DFT results

formula, symmetry, system, method, volume [Å³ per atom]
MgZn3Se4, "P3m1, No. 156", +3% biaxial strain in the (0001) plane, PBEsol+D3(BJ), 24.0
GeBi2Sb2Te7, "P-3m1, No. 164", -, LDA, 30.8